DFT results

| Compound | Symmetry | System | Method | Result |
|---|---|---|---|---|
| half-Heusler ZrRhBi(100) surface | - | - | DFT-r2SCAN | surface energy 1.53 J/m² |
| Ge3 Pr3 Rh2 | Cmcm, no. 63 | spin-unpolarized | DFT-r2SCAN | density 7.70 g/cm³; states at Fermi level 0.636 per eV per atom |
| Al3 Ir1 Zr2 | P63/mmc, no. 194 | - | r2SCAN+DMFT at 600 K with a fixed double counting, paramagnetic | paramagnet's gap by DMFT 0.0 eV; mass enhancement by DMFT 1.01; electronic heat capacity coefficient γ by DMFT, per formula unit 17.5 mJ/(mol K²); instantaneous local moment by DMFT 1.264 μB; lasting local moment by DMFT 0.06 μB |
| B3 Mo3 Ni1 | Cmcm, no. 63 | - | DFT-r2SCAN | shear modulus 202 GPa; Young's modulus 500 GPa |